Computed values

Compound, Symmetry, Theory, net magnetic moment μ [μ_B/atom]
CeBe2N2, I4/mmm, r2SCAN, 0.00
NaGe2AsCl14, P-31c, vdW-DF-cx, 0.00